DFT results

Crystal; Space group; Case; Functional; Remark; Result; experiment
Al2GaB3N3P3; P31m; (10-10) surface, 14.3 Å film; PBE0@PBE; -; valence band maximum below the vacuum level 5.71 eV; -
orthorhombic Ca6Cu3Al19Sn2; Cmm2, No. 35; pair in the middle configuration; MACE-MPA-0 (machine-learned potential); -; E_int of the pair (< 0 for attraction) -0.047 eV; -
cubic Li2RhGa; F-43m, No. 216; Rh-site Pd (Pd_Rh), substituted fraction x = 1/8; GGA-PBE; -; electronic density of states near the Fermi level (within about 0.4 eV) 0.344 states/eV per atom; -
trigonal Pd6GeSi2; P3, No. 143; -; revPBE; -; electronic density of states near the Fermi level (within about 0.4 eV) 0.225 states/eV per atom; -
monoclinic W3MoS5Te2Se; Pm, No. 6; -; GGA-PBE; -; harmonic mean of the directional hole effective masses 0.969 m_e; -
tetragonal TiTaCo6; P4/mmm, No. 123; -; RPBE; -; computed VBM–CBM gap 0.00 eV; -
monoclinic ordered Cs0.5Na1.5O; C2/m, No. 12; -; GGA-PBEsol; -; "unit cell dimension a 13.47 Å; unit-cell parameter b 3.809 Å; lattice constant c 9.080 Å; D_calc 3.357 g/cc; mean nearest-neighbor separation 2.366 Å; cell angle beta (conventional cell) 96.64 °"; -
trigonal MnAsPO6; P312, No. 149; -; GGA-PBEsol; -; conduction-band effective mass 0.41 m_e; -
monoclinic NbWSe4; Cm, No. 8; freestanding sheet, number of layers: 1; LDA; -; electronic density of states near the Fermi level (within about 0.2 eV) 0.607 states/eV per atom; -
tetragonal CoNiSi4; P4/mmm, No. 123; neutral interstitial Si (Si_i), 24-atom supercell; GGA-PBE; -; electronic density of states near the Fermi level (within about 0.4 eV) 0.229 states/eV per atom; -
tetragonal Ni2B; I4/mcm, No. 140; Ni-site Pt (Pt_Ni), substituted fraction x = 1/16; GGA-PBEsol; -; electronic density of states near the Fermi level (within about 0.4 eV) 0.639 states/eV per atom; -
orthorhombic Cd2Zn2SnGeO8; Pmm2, No. 25; -; MACE-MPA-0+D3(BJ) (machine-learned potential); -; cell volume per atom 12.5 Å³/atom; -
orthorhombic CuGaS2; Pmn21, No. 31; neutral vacant Cu site (Va_Cu), 32-atom supercell; r²SCAN; -; "average outward relaxation of the first-neighbor shell around the defect -0.054 Å; largest displacement of a host atom 0.108 Å"; -
α-Ti(11-20) surface; -; film 7.3 angstroms in thickness; GGA-PBE; doubtful; electronic density of states near the Fermi level (within about 0.2 eV) 1.128 states/eV per atom; -
CuPt-ordered InP0.5As0.5; -; -; GGA-PBEsol; -; cell volume per atom 26.8 Å³/atom; -
Fe5Co4Ni; P4/mmm; (110) surface, 4.0 Å film; GGA-PBEsol; -; E_vac − EF 4.88 eV; -
zinc-blende AlAs(110) surface; -; film 10.0 angstroms in thickness; MS2; -; surface formation energy 0.89 J/m²; -
orthorhombic ordered WS1.5Te0.5; Pmn21, No. 31; freestanding sheet, number of layers: 1; optB88-vdW; doubtful; E_vac − E_CBM 4.44 eV; -
B1 BaO(110) surface; -; film 11.9 angstroms in thickness; PBE+D4; doubtful: it includes the strain energy of another functional's geometry; surface formation energy 0.81 J/m²; -
trigonal Mg4CdZnO6; P-3m1, No. 164; neutral antisite Zn on the Cd sublattice (Zn_Cd), 48-atom simulation cell, with respect to the elemental phases; rSCAN; doubtful: it includes the strain energy of another functional's geometry; formation enthalpy -0.57 eV; -
Te; -; (0001) surface slab, thickness ≈ 8 Å, S substituted for the outermost Te; GGA-PBEsol; doubtful; "mean nearest-neighbor separation 2.475 Å; nearest-neighbor distance between a substituted site and the rest of the film 2.475 Å"; -
trigonal Ga6P5As; P3m1, No. 156; neutral vacant P site (Va_P) (site 3 of 5), 36-atom simulation cell, with respect to the elemental phases; GGA-PBEsol; doubtful; formation enthalpy 3.37 eV; -
2-MnP4; P-1, No. 2; -; GGA-PBEsol; -; computed VBM–CBM gap 0.44 eV; MnP4 (monoclinic 8-layer (8L), C2/c): band gap = 0.28 eV (single crystal, thermal gap, twice the resistivity activation energy, resistivity vs temperature)
tetragonal CuNiAl2; P4/mmm, No. 123; -; MACE-MPA-0 (machine-learned potential); -; cell volume per atom 12.5 Å³/atom; -